According to r2SCAN, TiTa4Mo [C2/m] has a worst-axis ρ0λ of 10.0 ×10⁻¹⁶ Ω m².
According to r2SCAN, MgCoP [P4/nmm] has a worst-axis ρ0λ of 43.0 ×10⁻¹⁶ Ω m².
According to r2SCAN, RbMnRuAs2 [I-4m2] has a worst-axis ρ0λ of 99.6 ×10⁻¹⁶ Ω m² and a transport spin polarization Pt of -23 %.
According to r2SCAN+rVV10, Ca8P5 [Amm2] has a worst-axis ρ0λ of 390 ×10⁻¹⁶ Ω m² and a transport spin polarization Pt of 100 %.
At the r2SCAN level, MnPt5Cu2 [I4/mmm] shows a worst-axis ρ0λ of 19.7 ×10⁻¹⁶ Ω m² and a transport spin polarization Pt of 33 %.
According to r2SCAN, La2Ni4Al3 [Cmce] has a worst-axis ρ0λ of 29.0 ×10⁻¹⁶ Ω m².
According to r2SCAN, Ca6RuGa2 [P-62m] has a worst-axis ρ0λ of 60.4 ×10⁻¹⁶ Ω m² and a transport spin polarization Pt of 0.0 %.
According to r2SCAN, SrAgAu2Ge [Imm2] has a worst-axis ρ0λ of 17.1 ×10⁻¹⁶ Ω m².
According to r2SCAN, ScHfRu2 [P4/mmm] has a worst-axis ρ0λ of 10.8 ×10⁻¹⁶ Ω m².
At the r2SCAN level, ThZnGe2 [I4/mmm] shows a worst-axis ρ0λ of 122 ×10⁻¹⁶ Ω m².
According to r2SCAN, Y2Ge9 [Pmmn] has a worst-axis ρ0λ of 69.6 ×10⁻¹⁶ Ω m².
At the r2SCAN level, Sr2Pt2Ag [C2/c] shows a worst-axis ρ0λ of 37.5 ×10⁻¹⁶ Ω m².
According to r2SCAN, MgAl2Si2 [P-3m1] has a worst-axis ρ0λ of 72.1 ×10⁻¹⁶ Ω m².
According to r2SCAN, Ho5Ge3C [P63/mcm] has a worst-axis ρ0λ of 66.5 ×10⁻¹⁶ Ω m².
According to r2SCAN, La2InSn9 [P4/mmm] has a worst-axis ρ0λ of 20.0 ×10⁻¹⁶ Ω m².
At the r2SCAN level, Mg2Ag3Zn2 [C2/m] shows a worst-axis ρ0λ of 14.7 ×10⁻¹⁶ Ω m².